Computed values

r2SCAN+SOC run on intermetallic Ni4RhPt5 (space group P4/mmm) finished: m_orb(Rh) for M ∥ c = 0.060 μB, Rh orbital magnetic moment (spin quantization axis along a) = 0.040 μB
r2SCAN+SOC run on calcium manganese oxide (CaMnO3) (space group Imma) finished: magnetocrystalline anisotropy K = 0.055 MJ/m³, E_MAE = 0.018 meV per magnetic atom